compound  symmetry  system  method  remark  result
O13Sr5V3  P63/m, no. 176  (0001) surface, on: anion  r²SCAN+U  -  H adsorption energy at an anion site -2.81 eV
B20 rhodium silicide  -  (100) surface  DFT-r2SCAN  -  surface energy σ 1.52 J m-2
Cl4OU  I4/m, no. 87  (110) surface  HSE06, with the vacuum from r²SCAN  -  IP_HSE06 8.94 eV; HSE06 electron affinity 6.01 eV
CaGaSe4Y  Pnma, no. 62  start: r²SCAN  GW (G0W0 from r²SCAN)  -  calculated electronic band gap 3.43 eV
sulvanite-type copper tantalum sulfide  -  -  DFT-r2SCAN  -  ε_∞ (r2SCAN) 5.83
MgGe(BO3)2  R-3  -  DFT-r2SCAN  -  bulk elastic modulus 168 GPa
F3GaOZn  Pmn21, no. 31  -  r²SCAN+rVV10  -  bulk elastic modulus 140 GPa
Fe7Ni8Si8  F-43m, no. 216  -  DFT-r2SCAN  -  shear elastic modulus 57 GPa; tensile modulus 152 GPa
MS2-lithium monoboride  -  -  r²SCAN+rVV10  -  net magnetization 0.00 μB/atom
C2Hf4Si  Cmcm, no. 63  He at an interstitial site (He_{i})  DFT-r2SCAN  in a cell of 28 atoms  E_bind (single He interstitial) -2.85 eV; change in cell volume induced by one extra helium atom 2.6 Å^3
BaGaO3ScSnSr  Pbcm, no. 57  (011) surface  DFT-r2SCAN  -  surface energy σ 0.70 J m-2
CMoRe2  P-3m1, no. 164  -  revTPSS  -  theoretical density 16.01 g/cm^3; DOS at E_F 0.63 per eV per atom